Calculated properties

Compound  Symmetry  experimental value  Method  Diffusion Monte Carlo cohesive energy [eV atom⁻¹]
RbSbS2  P-1  -  diffusion Monte Carlo on cohesion (with LDA's fixed nodes)  3.16
Cs2SeF6  Fm-3m, no. 225  -  diffusion Monte Carlo on cohesion (with LDA's fixed nodes)  3.24
Sr3Al2P4  C2/c, no. 15  -  diffusion Monte Carlo on cohesion (with LDA's fixed nodes)  3.99
Sb2O5 (antimonic oxide)  C2/c, no. 15  cohesive energy 4.2 eV per atom  diffusion Monte Carlo on cohesion (with LDA's fixed nodes)  4.28
SiPN3  Cc, no. 9  -  diffusion Monte Carlo on cohesion (with LDA's fixed nodes)  5.33
AlPO4 (aluminium orthophosphate)  I-4, no. 82  -  diffusion Monte Carlo on cohesion (with LDA's fixed nodes)  5.92
zircon-type scandium(III) phosphate  I4_1/amd, no. 141  -  diffusion Monte Carlo on cohesion (with LDA's fixed nodes)  6.25
Be10Al2C5N2  R3m, no. 160  -  diffusion Monte Carlo on cohesion (with LDA's fixed nodes)  5.20
BrF3  Cmc21  -  diffusion Monte Carlo on cohesion (with LDA's fixed nodes)  1.73
Li3Sb  Fm-3m  -  diffusion Monte Carlo on cohesion (with LDA's fixed nodes)  2.57
Ca2SbCl  I4_1/amd, no. 141  -  diffusion Monte Carlo on cohesion (with LDA's fixed nodes)  3.59
T2-MgAl2C2  -  -  diffusion Monte Carlo on cohesion (with LDA's fixed nodes)  4.93
ZrSe3 (zirconium triselenide)  P2_1/m, no. 11  -  diffusion Monte Carlo on cohesion (with LDA's fixed nodes)  4.69
cubic barium zirconium oxide  -  -  diffusion Monte Carlo on cohesion (with LDA's fixed nodes)  6.91
SbSeI (antimony selenide iodide)  Pnma, no. 62  -  diffusion Monte Carlo on cohesion (with LDA's fixed nodes)  2.52
MgBe2P2  P-3m1  -  diffusion Monte Carlo on cohesion (with LDA's fixed nodes)  3.53